[r²SCAN] DyCoSi [Pnma], (201) surface: work function = 3.66 eV
[r²SCAN] L12 Ni3Pt [Pm-3m]: net magnetic moment = 0.71 μB/atom; vs measured: saturation moment per atom = 0.38 μB (Cu3Au type (L1_2), ordered, annealed, ordered; extrapolated to 0 K)
[LDA] ZrTaC2 [R-3m], dilute Cu solute: heat of solution of Cu = 1.87 eV, heat of solution of Cu at saturation = 1.88 eV, change of volume by one atom of Cu = 8.2 Å³, excess of the heat at saturation over that from the element = 0.01 eV
[HSE] Bi3SbTe6 [P21/m]: calculated least direct gap = 1.00 eV, calculated band gap with spin-orbit coupling = 0.51 eV
[r²SCAN] GeSi35C36 [P3m1]: electronic permittivity by r2SCAN = 6.69
[r2SCAN+D4] tungsten sulfide selenide (0001) [P-3m1]: ionization energy = 5.80 eV
[r2SCAN+rVV10] AlBiO3 [R-3]: formation energy = -2.31 eV/atom
[r²SCAN] TaMo7N12 [Cm], interstitial H: change of the cell's net moment with one H atom added = 0.00 μB
[r²SCAN] Ca2As2O7 [P-1]: bulk modulus = 91 GPa
[r²SCAN] AlCdLa3S7 [P63]: net magnetic moment = 0.00 μB/atom
[r²SCAN] Ta4MnAl7 [R-3m]: spin polarisation of the current, negative for the minority spin = 0.00 %, lowest plasma frequency of any direction = 2.03 eV, highest plasma frequency of any direction = 2.83 eV, resistivity times mean free path = 28.2 10⁻¹⁶ Ω m², resistivity times mean free path, along the best axis = 24.3 10⁻¹⁶ Ω m², resistivity times mean free path, along the worst axis = 41.3 10⁻¹⁶ Ω m²
[r²SCAN] Mg3Ag5 [Pmma], no spin: volume = 17.8 Å³/atom
[r²SCAN] CaCu5-type LaCu5 [P6/mmm]: shear modulus = 32 GPa, Young's modulus = 87 GPa
[r²SCAN] C4Pd2Ti5 [R-3m]: density = 6.41 g/cm³, energy above competing phases = 38 meV/atom, cohesive energy = 6.51 eV/atom, states at Fermi level = 0.34 per eV per atom
[r²SCAN] Cd5O8Y2 [Immm]: formation energy = -1.99 eV/atom
[DD-RSH-CAM with spin-orbit coupling] aluminium monotelluride [C2/m]: calculated band gap = 1.80 eV
[r²SCAN] Hg4NiTi4 (0 0 1) [I4/mmm], ISPIN = 1: work function = 4.26 eV
[r2SCAN, against HSE06's band edges] zinc disulfide [Pnnm], interstitial hydrogen atom: defect's donor level, below the conduction-band bottom = 1.39 eV, defect's acceptor level, above the valence-band top = 0.67 eV, defect's deepest level, from the nearer band edge = 0.67 eV, formation energy of interstitial H⁺ at the valence-band top = 0.94 eV
[r²SCAN] LuOs2Re3Ta4 [P4/mmm]: net magnetic moment = 0.00 μB/atom
[r2SCAN+rVV10] barium diselenide [C2/c]: bulk modulus = 35 GPa
[band alignment in G0W0 (on r2SCAN's bands)] Al2S5SiTe2Tl4 (1 0 -2) [P-1]: ionisation energy by G0W0 = 5.06 eV, electron affinity by G0W0 at the most stable face = 3.48 eV
[HSE] BrCuMn15Se15 [Cm]: formation energy = -1.02 eV/atom
[HSEsol] As26CuIIn26 [R3m]: formation energy = -0.32 eV/atom
[r²SCAN] Gd3HK3NO5 (0 1 0) [Cmc21]: ionization energy = 2.87 eV